Computed values

[r2SCAN+D4] orthorhombic ThTeF2 (Pmma): calculated E_gap = 0.41 eV
[PBE] orthorhombic BaTh3Ir4 (Pmmn): calculated E_gap = 0.00 eV
[r2SCAN] rhombohedral Na3YH2O2 (R-3m): calculated E_gap = 4.51 eV
[HSE06] Sc2CI2 (R-3m): calculated E_gap = 0.70 eV